First-principles data

Formula	Space group	System	Method	Remark	Result
cubic diamond (C)	-	substitutional N next to substitutional Sn (NC–SnC), charge 0, spin 1/2, about Cs symmetry, nucleus: C with 4 C at 1.53 to 1.54 Å, 3.72 Å from the atom with the most spin, mean of 2 alike	r²SCAN on HSE06 geometries	in a test radical the isotropic part was over 25% off the all-electron value	isotropic ¹³C hyperfine coupling a 14.9 MHz; axial ¹³C hyperfine coupling b (A∥ = a + 2b) 1.33 MHz
4H-SiC	-	substitutional P impurity at the C site next to a substitutional Ti impurity at the Si site (PC–TiSi), 4H polytype, charge 0, spin 1/2, on the quasi-cubic site of C and the quasi-cubic site of Si, about Cs symmetry, nucleus: C with 4 Si at 1.87 to 1.89 Å, 4.04 Å from the atom with the most spin, mean of 2 alike	PBEsol on HSE06 geometries	not fully relaxed	isotropic ¹³C hyperfine coupling a 26.8 MHz; axial ¹³C hyperfine coupling b (A∥ = a + 2b) 1.01 MHz; net spin on the atom (in its Voronoi cell) 0.013 electrons
alpha-Al2O3	#167	substitutional C impurity at the O site next to a substitutional Ga impurity at the Al site (CO–GaAl), charge 0, spin 1, about C1 symmetry, nucleus: C with 1 Ga at 1.90 Å and 3 Al at 1.94 to 2.13 Å, part of the defect and with the most spin	r²SCAN on HSE06 geometries	in a test radical the isotropic part was over 25% off the all-electron value	isotropic ¹³C hyperfine coupling a 79.3 MHz; axial ¹³C hyperfine coupling b (A∥ = a + 2b) -35.1 MHz
monoclinic HfO2	-	substitutional C impurity at the O site next to an interstitial Cu atom (C_O–Cu_i), charge 0, spin 1/2, on the O site with 4 Hf at a mean 2.20 Å, about C1 symmetry, nucleus: C with 1 Cu at 1.87 Å and 4 Hf at 2.20 to 2.33 Å, part of the defect and with the most spin	DD-PBE0 on HSE06 geometries	-	isotropic ¹³C hyperfine coupling a 36.8 MHz; axial ¹³C hyperfine coupling b (A∥ = a + 2b) 53.1 MHz; net spin on the atom (in its Voronoi cell) 0.615 electrons